DFT results

compound & system & functional & remark & result \\
\hline
c-indium sesquioxide & point defect Te(O), charge +1, spin 1/2, about C1 symmetry, nucleus: Te with 1 O at 2.25 Å and 4 In at 2.55 to 3.06 Å, part of the defect and with the most spin & DD-PBE0 on HSE06 geometries & this charge is never the stable one & net unpaired spin inside the atomic Voronoi polyhedron 0.353 electrons \\
amorphous InGaZnO4 generated with a cooling rate of 3 K/ps & Zn atom (bonded to 4 O; 3.60 Å from the defect) at an O vacancy holding one H (charge -1; as H on metal; the missing O was bonded to 3 Ga; nearest metals Ga at 1.7 Å, Ga at 2.0 Å, Ga at 2.2 Å, Ga at 3.0 Å and Zn at 3.3 Å) & DFT-r2SCAN & such values missed their lab check; a learned potential made the glass; metals trap two of the electrons, and in HSE06 such forms are almost never as stable as charge +1 & ⁶⁷Zn quadrupolar coupling constant C_Q 28.8 MHz; EFG tensor asymmetry 0.60 \\